Computed values

At the HSE06@PBE level, a (001) slab of rock salt lithium bromide [Fm-3m] (8.1-Å-thick slab) shows a conduction band minimum below the vacuum level of 1.36 eV. According to PBE+D3(BJ), a two-dimensional (2D) nanosheet of alpha-tin(II) oxide [P4/nmm] (number of layers: 4) has a conduction band minimum below the vacuum level of 3.93 eV. In experiments on SnO (P4/nmm), the electron affinity is 3.8 eV (printed film about 4 nm thick, UPS). According to DFT-HSE06, the (10-10) surface of wurtzite InP [P63mc] (10.8 Å film) has a conduction band minimum below the vacuum level of 3.73 eV. As measured, InP (cubic, F-43m) has an electron affinity of 4.4 eV. At the r2SCAN+rVV10 level, a two-dimensional (2D) nanosheet of rhombohedral dibismuth tritelluride [R-3m] (number of layers: 2) shows a conduction band minimum below the vacuum level of 4.42 eV. Experiment gives Bi2Te3 (R-3m) an electron affinity of 5.2 eV. At the DFT-PBEsol level, a sheet of As2SeS2 shows a conduction band minimum below the vacuum level of 3.77 eV. At the DFT-PBEsol level, a (11-20) slab of wurtzite boron nitride (5.1-Å-thick slab) shows a conduction band minimum below the vacuum level of 2.77 eV. In the lab, BN (cubic, F-43m) shows an electron affinity of -0.3 eV. At the SCAN level, a two-dimensional (2D) nanosheet of diantimony triselenide (Sb2Se3) [Pnma] (1L nanosheet) shows a conduction band minimum below the vacuum level of 4.37 eV. In the lab, Sb2Se3 (Pnma) shows an electron affinity of 4.15 eV. At the DFT (LDA) level, a (111) slab of diamond (carbon) (slab thickness 14.4 Å, H-passivated) shows a conduction band minimum below the vacuum level of 0.97 eV. According to optB88-vdW, a (010) slab of Sr3P4 [Fdd2] (12.9-Å-thick slab) has a conduction band minimum below the vacuum level of 2.51 eV. According to HSE03, a (11-20) slab of InAlAsSb [R3m] (8.8-Å-thick slab) has a conduction band minimum below the vacuum level of 3.83 eV. At the DFT-PBEsol level, a (110) slab of β-mercury(II) sulfide (4.2-Å-thick slab) shows a conduction band minimum below the vacuum level of 4.31 eV. According to DFT (LDA), a (100) slab of beta-AlGaO3 (17.7-Å-thick slab) has a conduction band minimum below the vacuum level of 4.36 eV. At the HSE03 level, a two-dimensional (2D) nanosheet of platinum disulphide (PtS2) [P-3m1] (number of layers: 3) shows a conduction band minimum below the vacuum level of 4.80 eV. According to PBEsol+D3, a (10-10) slab of wurtzite indium mononitride [P63mc] (9.3-Å-thick slab) has a conduction band minimum below the vacuum level of 4.74 eV. Experiment gives InN (P63mc) an electron affinity of 5.7 eV. According to DFT-PBEsol, the (110) surface of CdZnTe2 [I-42d] (8.9 Å film) has a conduction band minimum below the vacuum level of 3.62 eV. According to DFT-r2SCAN, a (010) slab of BaSnS2 [P21/c] (18.0-Å-thick slab) has a conduction band minimum below the vacuum level of 1.76 eV. According to PBE+D3, a (010) slab of In3Al2GaN6 [Cm] (10.0-Å-thick slab) has a conduction band minimum below the vacuum level of 4.34 eV. According to rev-vdW-DF2, a two-dimensional (2D) nanosheet of SnSb2Te4 [R-3m] (number of layers: 2) has a conduction band minimum below the vacuum level of 4.51 eV. According to DFT-PBEsol, the (11-20) surface of MgZnO2 [P-6m2] (3.5 Å film) has a conduction band minimum below the vacuum level of 3.31 eV. According to PBE+D2, a (110) slab of zinc blende SiGe (slab thickness 9.8 Å, H-passivated) has a conduction band minimum below the vacuum level of 3.42 eV. According to DFT-r2SCAN, a (11-20)-cut slab of dicesium oxide (Cs2O) (≈8 Å thick, Cs → K substitution at the outermost Cs sites) has a conduction band minimum below the vacuum level of 1.10 eV. According to DFT-PBEsol, a (001) slab of clinopyroxene magnesium metagermanate (7.6-Å-thick slab) has a conduction band minimum below the vacuum level of 4.70 eV. According to HSE06@PBE, a (010) slab of MgCd3S2Se2 [Cm] (4.2-Å-thick slab) has a conduction band minimum below the vacuum level of 3.45 eV. At the DFT (LDA) level, a two-dimensional (2D) nanosheet of plumbous bromide (PbBr2) [P63mc] (1L nanosheet) shows a conduction band minimum below the vacuum level of 4.46 eV.